Simulation summary

According to HISS, Nb₄SnC₂S(112̄0) surface in P6̄m2, hexagonal (6.5 Å thick) has a work function of 3.96 eV.